DFT results

Compound  Space group  Theory  Remark  Result
MoS2 (0001) [P63/mmc] grown on Ba3P14 (011) [P21/c]  -  r²SCAN+rVV10 with HSE06 band edges  -  valence offset (film less substrate) 0.722 eV; conduction offset (film less substrate) -0.267 eV
Im-3m Na(110) on P42/mnm NiF2(110)  -  r²SCAN+rVV10  this method failed a lab check: work of separation  work of separation 1.36 J/m²
Mo2C (101) [Pbcn]/Ba2NF (0001) [R-3m] junction  -  r²SCAN+rVV10  this method failed a lab check: work of separation  work of separation 1.22 J/m²
TiSi (001) [Pnma]/Co2B (110) [I4/mcm] junction  -  r²SCAN+rVV10  -  work of separation 3.89 J/m²; shortest distance across 2.21 Å; contact potential -0.803 eV
MnIr (110) [P4/mmm]/In (110) [I4/mmm] junction  -  r²SCAN+rVV10  -  work of separation 2.92 J/m²; shortest distance across 2.69 Å; contact potential 0.761 eV
Tl(0001) on YVO4(100) (zircon structure)  -  r²SCAN+rVV10  -  spacing 2.45 Å
I4/mcm BaTe2(112) on R3m InSe(0001)  -  r²SCAN+rVV10  -  work of separation 0.312 J/m²; shortest distance across 3.19 Å; interface dipole -0.331 eV
SrO (100) [Fm-3m] grown on CuSbS2 (001) [Pnma]  -  r²SCAN+rVV10 with HSE06 band edges  -  valence offset (film less substrate) -0.696 eV; conduction offset (film less substrate) 2.44 eV
Zr2InN  P63/mmc  DFT-r2SCAN  -  net moment 0.0 μB/atom
CaF2 (110) [Fm-3m]/ZnTe (110) [F-43m] junction  -  r²SCAN+rVV10  -  work of separation 0.284 J/m²; shortest distance across 1.98 Å; interface dipole -1.01 eV
LiB3O5 (100) [Pna21] grown on InP (110) [F-43m]  -  r²SCAN+rVV10 with HSE06 band edges  -  valence offset (film less substrate) -5.33 eV; conduction offset (film less substrate) 1.71 eV
Mg2Si2AsP3  C2  DFT-r2SCAN  -  energy of formation -0.5 eV/atom
HfO2 (101) [P42/nmc]/Rb2PtS2 (011) [Immm] junction  -  r²SCAN+rVV10  -  work of separation 0.688 J/m²; shortest distance across 2.70 Å; interface dipole 2.53 eV
InGaZnO4 (11-20) [R3m]/ScTaO4 (010) [P2/c] junction  -  r²SCAN+rVV10  -  work of separation 1.08 J/m²; shortest distance across 2.01 Å; interface dipole -0.351 eV
F-43m AlP(110) on I-42d MgSiAs2(100)  -  r²SCAN+rVV10  -  work of separation 1.09 J/m²; shortest distance across 2.33 Å; interface dipole 0.817 eV
Nb2AlC (0001) [P63/mmc]/Pt6Si5 (001) [P21/m] junction  -  r²SCAN+rVV10  -  work of separation 4.94 J/m²; shortest distance across 2.50 Å; contact potential -0.171 eV
CaO (100) [Fm-3m] with a Ta (100) [Im-3m] overlayer  -  r²SCAN+rVV10 with HSE06 band edges  this method failed a lab check: a barrier's change between two metals on one substrate  electron barrier 0.603 eV; hole barrier 4.71 eV
Fm-3m NbN(100) on Ibam V6Si5(110)  -  r²SCAN+rVV10  -  work of separation 2.56 J/m²; shortest distance across 1.96 Å; contact potential -1.70 eV
Cu/AlAs (110) Schottky junction  -  DFT-r2SCAN  -  interface energy 1.19 J/m²
P-6m2 MoP(10-10) on F-43m AlAs(110)  -  r²SCAN+rVV10 with HSE06 band edges  this method failed a lab check: a barrier's change between two metals on one substrate  electron barrier 0.743 eV; hole barrier 1.24 eV
Pm-3m ScAl3(110) on Fm-3m Co2MnGa(110)  -  r²SCAN+rVV10  -  work of separation 3.69 J/m²; shortest distance across 2.36 Å; contact potential -0.684 eV
MgTe (10-10) [P63mc] grown on Xe (111) [Fm-3m]  -  r²SCAN+rVV10 with HSE06 band edges  -  valence offset (film less substrate) 2.27 eV; conduction offset (film less substrate) -1.59 eV
CuMnAs (001) [P4/nmm]/CdCN2 (01-12) [R-3m] junction  -  r²SCAN+rVV10  -  shortest distance across 2.02 Å; interface dipole 0.757 eV
I4/m Ga2Te5(101) on P-3m1 SrZn2As2(10-11)  -  r²SCAN+rVV10  -  work of separation 0.334 J/m²; shortest distance across 2.72 Å; interface dipole 0.485 eV